Computed values

Calculations on NaLiSe (space group F-43m) with DFT-PBE yield an E<sub>mix</sub> (ref. Li<sub>2</sub>Se and Na<sub>2</sub>Se, both Fm-3m) of 59.99 meV/atom.